DFT results

compound	space group	case	theory	VBM depth below vacuum [eV]
ScKSe2 (11-20) surface	P-3m1	13.7 Å thin film	HSE06	4.91
FeRbCs2F6 (110) surface	Fm-3m	6.5 Å thin film	PBEsol	4.94